Calculated properties

crystal & symmetry & case & functional & DOS within ~0.2 eV of E$_F$ [states/eV per atom] \\
\hline
orthorhombic CdB$_4$Ge & No. 47 & at the lattice parameters of CdB$_4$Si & LDA & 0.213 \\